Formula, Space group, System, Method, E_vac − E_CBM [eV]
CsCaMnCl₆(100) surface, C2, 13.8 Å thin film, N12, 5.77
In₂Ga₆Se₇S, Cm, "nanosheet, layer number N = 1", r²SCAN+D3(BJ), 3.75